DFT results

Compound & Symmetry & Method & Result \\
\hline
K$_2$SnTeSe$_2$ & P$\bar{1}$ & r2SCAN+rVV10 & band centre from the valence band top (filled shells, Te 5s) -10.38 eV; electrons per atom (filled shells, Te 5p) 4.5; band centre from the valence band top (filled shells, Te 5p) -1.78 eV; electrons per atom (filled shells, Se 4p) 4.9; band centre from the valence band top (filled shells, Se 4p) -1.21 eV \\
BaCu$_2$SiSe$_4$ & I222 & r2SCAN+rVV10 & band centre from the valence band top (filled shells, Se 4p) -3.72 eV \\
BaSr$_2$Ge$_3$S$_9$ & P$\bar{1}$ & r2SCAN+rVV10 & band centre from the valence band top (filled shells, S 3p) -1.95 eV \\
CsInSe2 & C2/c & r2SCAN+rVV10 & band centre from the valence band top (filled shells, Se 4p) -1.28 eV \\